Calculated properties

Formula & System & Theory & Remark & Result \\
\hline
F on O's site in amorphous In-Ga-Zn oxide (In:Ga:Zn = 2:1:3) & at an O site originally bonded to Ga at 1.86 Å, Zn at 1.99 Å, Zn at 2.07 Å, In at 2.24 Å, Fermi level at the conduction band minimum, against ½F2 and ½O2 & HSE06 (relaxed in HSE06) & a learned potential made the glass; not checked against measurements; one site in one model & E_f (q = +1) -0.16 eV; E_f (q = -1) 1.00 eV \\
N on O's site in amorphous InGaZnO4 (cooled at 3 K/ps) & at an O site originally bonded to Ga at 1.82 Å, Zn at 1.91 Å, In at 2.07 Å, Fermi level at the conduction band minimum, against ½N2 and ½O2 & DD-PBE0 & a learned potential made the glass; not checked against measurements, and a related check on crystals missed; one site in one model & E_f (q = +1) 5.76 eV; E_f (q = -1) 3.70 eV \\
Al(C2H5)(acac) fragment on mixed-terminated (Al/Ni) NiAl(110) & acac: acetylacetonate & r²SCAN+rVV10//rev-vdW-DF2 & the same calculation in rev-vdW-DF2 missed its lab check & formation energy referenced to solid Al and gas-phase CH4, H2O and H2 4.21 eV \\
interstitial N2 molecule in amorphous In-Ga-Zn oxide (In:Ga:Zn = 1:3:2) & site beside a cavity, molecular N2 when q = 0, no metal–N bond at either end, n-type limit with EF at the CBM, vs. N2 gas & HSE06 & a learned potential made the glass; not checked against measurements; without dispersion; one site in one model & E_f (q = 0) 0.91 eV \\
interstitial Cl in amorphous In-Ga oxide (In:Ga = 1:1) & at a site where it rests at charge -1 as a chloride ion, with Cl bonded to In at 2.63 Å, In at 2.67 Å, Ga at 2.70 Å, Fermi level at the conduction band minimum, against ½Cl2 & HSE06 & a learned potential made the glass; not checked against measurements; one site in one model & E_f (q = -1) -0.79 eV \\
an O vacancy near the interface of SiO2 on the polar faces of 4H-SiC & 5.3 Å into the amorphous SiO2 from interface 2, the C face, (000-1), of 4H-SiC against SiO2, at a site bonded to 2 Si, Fermi level at the VBM of 4H-SiC, against O2 molecules & r²SCAN & one site in one model; not checked against measurements & E_f (q = +2) 5.59 eV; E_f (q = +1) 6.18 eV; E_f (q = 0) 5.61 eV \\
CH3C(CH)CH adsorbed on Si-terminated hexagonal MoSi2(10-11) & - & RPBE//rev-vdW-DF2 & the same calculation in rev-vdW-DF2 missed its lab check & formation energy w.r.t. CH4(g) + H2(g) 4.22 eV \\
Al/Ir-terminated IrAl(110) with adsorbed BBB & - & rev-vdW-DF2 & this method missed its lab check & formation energy w.r.t. BH3(g) + H2(g) -2.42 eV \\